DFT results

compound; symmetry; theory; volume [Å³ per atom]
Pt3Cu; Cmmm; DFT (r2SCAN); 14.5